{"compound": "diplatinum silicide", "space_group": "I4/mmm, no. 139", "system": "freestanding 1.89 nm thick membrane with (001) surface orientation, made, 13 atomic layers, both faces Si-terminated, 300 K, current along [110]", "method": "RPBE on rescaled r2SCAN geometries", "remark": "not checked against measurements", "ballistic conductance per width (Fermi level shifted by -0.2 eV) [G₀/nm]": 10.7, "ballistic conductance per width (Fermi level shifted by -0.1 eV) [G₀/nm]": 10.3, "ballistic conductance per width (Fermi level shifted by +0.1 eV) [G₀/nm]": 10.4, "ballistic conductance per width (Fermi level shifted by +0.2 eV) [G₀/nm]": 10.2}
{"compound": "elementary step SiH₃Cl* → SiH₂Cl* + H* over Ni/Si-terminated NiSi(111) with 7.8 Ni adatoms per nm²", "system": "1.16 nm² cell", "method": "r2SCAN+rVV10//rev-vdW-DF2", "remark": "the same calculation in rev-vdW-DF2 missed its lab check on clean surfaces' barriers; an adsorbed state may be short-lived; it may split as it lands; the saddle is mainly another motion than the bond's breaking", "activation barrier from the adsorbed reactant [eV]": 0.00}
{"compound": "hexagonal La2O3", "space_group": "P-3m1", "system": "Sn on La's site, net spin 1 μB at charge 0 and 0 μB at charge -1", "method": "HSE06", "remark": "one charge is never the lowest (negative U)", "mass-weighted displacement ΔQ between the charge states (0/-1) [amu^½ Å]": 2.92, "largest displacement of an atom between the charge states (0/-1) [Å]": 0.19}
{"compound": "indium monoarsenide", "space_group": "F4̄3m, no. 216", "system": "in compression along [110], other stresses relaxed", "method": "r²SCAN", "remark": "past the first instability in r2SCAN", "transverse strain (along [001], at 14% compressive strain) [%]": 6.8, "transverse strain (along [001], at 16% compressive strain) [%]": 7.9, "transverse strain (along [001], at 18% compressive strain) [%]": 9.0, "transverse strain (along [001], at 19% compressive strain) [%]": 9.6, "transverse strain (along [001], at 20% compressive strain) [%]": 9.0}
{"compound": "non-crystalline In-Ga oxide of metal composition In:Ga = 3:1", "system": "O atom (bonded to 4 In; 2.70 Å from the defect) at interstitial H (charge -1; as H on metal; nearest metals In at 1.7 Å, In at 2.0 Å, In at 3.0 Å, In at 3.3 Å and In at 3.4 Å)", "method": "r²SCAN", "remark": "not checked against measurements; a learned potential made the glass; usually not the lowest form at this charge; without the cell's charged background, about 0.2 eV higher per unit of positive charge; with the core hole its sign may differ", "initial-state O 1s binding-energy shift (relative to its element's mean in the defect-free film) [eV]": 0.46, "initial-state O 1s binding-energy shift (relative to the same atom without the defect) [eV]": -0.37}
{"compound": "an intermediate of the gas-phase ligand exchange Pt(acac)2 + BCl3 → Pt(acac)Cl + BCl2OC(CH3)(CHC(CH3)(O))", "system": "singlet, with both the old and the new bonds; acac: acetylacetonate", "method": "ωB97M-V//ωB97X-D3(BJ)", "remark": "not checked against measurements", "enthalpy at 298 K relative to the separated reactants [kJ/mol]": -36.5}
{"compound": "the gas-phase abstraction Sc(Me-amd)Cp2 + CH3 → Sc(CH3NC(CH2)NCH3)Cp2 + CH4", "system": "Me-amd: N,N'-dimethylacetamidinate", "method": "ωB97X-D3(BJ)", "reaction entropy at 298 K and 1 bar [J/(mol K)]": -18.2, "zero-point contribution to the reaction enthalpy [kJ/mol]": 4.3}
{"compound": "V at the bcc Mo Σ9 (114)[11̄0] symmetric tilt GB", "system": "substituting for Mo 3.6 Å from the boundary plane, one solute atom per 0.84 nm²", "method": "r²SCAN", "remark": "this method missed its lab check", "segregation energy from a substitutional site in bulk Mo (negative if bound) [eV]": 0.10}